Simulation summary

O<sub>2</sub>P<sub>2</sub>Te (P1); r2SCAN+rVV10; ρ<sub>calc</sub>: 3.79 g/cc; E<sub>hull</sub> (compound itself excluded from the hull): 63 meV atom⁻¹; cohesive energy: 4.21 eV/atom
Fe2TiSb (Fm-3m); r2SCAN; ρ<sub>calc</sub>: 8.38 g/cc; E<sub>hull</sub> (compound itself excluded from the hull): 137 meV atom⁻¹; cohesive energy: 4.29 eV/atom; electronic DOS g(E<sub>F</sub>): 0.29 per eV per atom